According to vdW-DF3-opt1, substitutional platinum on the gold site (next to 8 Au and 4 Cu) in Au4Cu [No. 139] (1 in 20) (remark: doubtful: it includes the strain energy of another functional's geometry) has a substitution energy E_sub of -0.14 eV. According to DFT-r2SCAN, substitutional arsenic on the nickel site in CuAl2-type NiTa2 [No. 140] (1 in 8) has a substitution energy E_sub of -1.07 eV. According to r2SCAN+rVV10, substitutional sodium on the calcium site (9-fold site) in AsCa2MgSb [No. 36] (1 in 12) has a substitution energy E_sub of 1.97 eV. According to DFT-r2SCAN, substitutional cesium on the francium site in AgBr6Fr2Mo [No. 225] (1 in 8) has a substitution energy E_sub of -0.12 eV.